- R3m-phase InGaZnO4 doped on the Zn site at Re/(Re + Zn) = 11.1 at.% (1.4×10²¹ Re atoms/cm³), crystal with Ga and Zn in different layers, neutral dopants repeated periodically, lattice constants of the undoped crystal (r2SCAN), site symmetry 1, SOC excluded: TASK on r²SCAN geometries (remark: not checked against measurements; another form is close in energy, and other methods may prefer it) calculated mean E − E_VBM of the second-lowest majority-spin Re d level in the gap 1.27 eV, calculated bottom of the second-lowest majority-spin Re d level in the gap (above the valence band edge) 1.26 eV, calculated top of the second-lowest majority-spin Re d level in the gap (above the valence band edge) 1.29 eV, occupation of the second-lowest majority-spin Re d level in the band gap 100 %, share on Re of the second-lowest majority-spin Re d level in the gap 65 %